Computed values

Crystal, Symmetry, System, Theory, Theoretical band gap [eV]
(11-20)-oriented ScYLa2 surface, "R3m, rhombohedral", slab thickness = 7.0 Å, HSE06 hybrid DFT, 0.00
Sc3Zn4Al2, C2/m, -, HSE06 hybrid DFT, 0.00
ordered Mg0.75Zn0.25O, "Imm2, orthorhombic", -, HSE06 hybrid DFT, 4.22
(10-10)-oriented Co3VZr2 surface, "P6_3/mmc, hexagonal", slab thickness = 13.0 Å, HSE06 hybrid DFT, 0.00
(010)-oriented Cu2La2O5 surface, "Pbam, orthorhombic", slab thickness = 15.6 Å, HSE06 hybrid DFT, 0.00
Sr2HgGe, Fm-3m, "(110) surface, 13.6 Å film", DFT (PBEsol), 0.00
(100)-oriented ZnHgMg2S4 surface, "I-42m, tetragonal", slab thickness = 8.5 Å, HISS+SOC, 2.99
HfNb6Mo2, C2/m, -, HSE06 hybrid DFT, 0.00
(101)-oriented Sc2Sb surface, "P4/nmm, tetragonal", slab thickness = 3.7 Å, HSE06 hybrid DFT, 0.00
Zn5Sc4Sr, -, "(110) surface slab, ≈7-Å-thick layer with the outermost Sr substituted by Na, indices in the ordered crystal's lattice basis", HSE06 hybrid DFT, 0.00
InRbS2, "R-3m, rhombohedral", -, rSCAN, 2.35
(11-20)-oriented ordered In0.75Ga0.25N surface, "R-3m, rhombohedral", slab thickness = 8.0 Å, optPBE-vdW, 0.00